When Co at the Σ13 (320) symmetric tilt grain boundary about [001] in fcc Cu (on the Cu site under the strongest compression, 1 solute/0.69 nm²) is calculated with DFT (r2SCAN) (remark: this method missed its lab check), the segregation energy ΔE_seg from a bulk Cu substitutional site (negative if bound) is 0.09 eV.